Computed values

* gaseous WCl4(OiPr)2, name: tetrachlorodiisopropoxotungsten: ωB97M-V//ωB97X-D3(BJ) ΔE for anion relaxation from the neutral equilibrium structure -0.26 eV